DFT results

Compound & Case & Method & Remark & Result \\
\hline
freestanding (001)-oriented Hf0.5Zr0.5O2 thin film 6 cation layers thick, cut from the ferroelectric orthorhombic Pca2_1 phase & polar axis c, Hf and Zr in alternate planes, with 1 × (3 O replaced by 2 N) on each face per 26 Å² cell, faces named by its polarization as cut & r2SCAN+rVV10 & not checked against measurements; the film left that phase as it relaxed, and what it became depends on the search & percentage change from bulk in the separation of cation layers 1 and 2 (labelled from the positively polarised face) -3.9 %; percentage change from bulk in the separation of cation layers 2 and 3 (labelled from the positively polarised face) 2.9 %; percentage change from bulk in the separation of cation layers 3 and 4 (labelled from the positively polarised face) 3.7 %; percentage change from bulk in the separation of cation layers 4 and 5 (labelled from the positively polarised face) 2.6 % \\
free-standing fluorite-type CeO2 (Fm-3m) nanosheet with (100) faces and 6 cation layers & 1 HCl adsorbed on each surface per 29 Å² cell & r2SCAN+rVV10 & not checked against measurements & Δd_1,2/d_bulk (cation layers counted from the surface, average of both surfaces) -0.8 %; Δd_2,3/d_bulk (cation layers counted from the surface, average of both surfaces) 0.2 %; Δd_3,4/d_bulk (cation layers counted from the surface, average of both surfaces) 0.0 % \\
T-phase (P42/nmc) HfO2 (112) film with 8 layers of metal ions and vacuum on both sides & indexed with a = 3.6 Å, b = 3.6 Å, c = 5.2 Å, clean slab biaxially strained by +3% & r2SCAN+rVV10 & this method missed its lab check; it may have no barrier to the lower form; only metastable & Δd_1,2/d_bulk (cation layers counted from the surface, average of both surfaces) -23.7 %; Δd_2,3/d_bulk (cation layers counted from the surface, average of both surfaces) 9.0 %; Δd_3,4/d_bulk (cation layers counted from the surface, average of both surfaces) -2.8 %; Δd_4,5/d_bulk (cation layers counted from the surface, average of both surfaces) -0.1 % \\
unsupported ultrathin film of rutile-phase SnO2 (P42/mnm) consisting of 6 cation planes parallel to (100) & 2×1 (30 Å²), 2×[O ⟶ 2 F] on each face & r2SCAN+rVV10 & not checked against measurements & Δd_1,2/d_bulk (cation layers counted from the surface, average of both surfaces) -1.5 %; Δd_2,3/d_bulk (cation layers counted from the surface, average of both surfaces) -0.2 %; Δd_3,4/d_bulk (cation layers counted from the surface, average of both surfaces) -0.1 % \\